1. 2H-WSe₂, silicon interstitial defect: DD-RSH-CAM (remark: a lower state may be missing; this method missed its lab check) transition level above valence band (+2/0) 0.77 eV, transition level below conduction band (+2/0) 0.74 eV
2. ZnInGaO₄ (R3m), nitrogen at the oxygen position, site 3a, first coordination shell 3 × Ga, average site–Ga distance 1.91 Å: DD-RSH-CAM (remark: the host's gap may be too wide; this method missed its lab check) transition level above valence band (0/-1) 3.58 eV, transition level below conduction band (0/-1) 0.88 eV
3. beta-Ga2O3 (C2/m), Pt on Ga's site, on the Ga site with 6 O neighbours at a mean 2.00 Å, net spin 1 μB at charge 0 and 0 μB at charge -1: HISS (remark: this method missed its lab check) transition level above valence band (0/-1) 4.73 eV, transition level below conduction band (0/-1) 0.66 eV
4. an adatom of H on free-standing monolayer MoS2 (2H) under 2% biaxial tension: r²SCAN+rVV10 + spin-orbit coupling (remark: such values missed their lab check) transition level above valence band (+1/0) 0.83 eV, transition level below conduction band (+1/0) 0.45 eV, transition level relative to the vacuum level (+1/0) -5.18 eV, transition level above valence band (0/-1) 1.62 eV, transition level below conduction band (0/-1) -0.33 eV, transition level relative to the vacuum level (0/-1) -4.39 eV